DFT results

Within PBEsol, FeCrV(100) surface (P4/nmm) (7.1 Å thin film) (remark: doubtful) is found to have a vacuum work function of 4.06 eV.
Ga2Ni2Ca(100) surface (P4/nmm) (8.2 Å thin film) was studied in HISS, where its vacuum work function equals 3.88 eV.
Al5PdY3(10-10) surface (P-62m) (6.0 Å thin film) was studied in PBEsol, where its vacuum work function equals 3.27 eV.
ordered Sb2Se0.5Te2.5(100) surface (Imm2) (4.3 Å thin film) was studied in SCAN+rVV10, where its vacuum work function equals 4.19 eV.